Sn4SbTe7 (P-3m1, no. 164) by vdW-DF3-opt2 → volume 32 Å³ per atom
B2 TiBe by r²SCAN+rVV10 → volume 12 Å³ per atom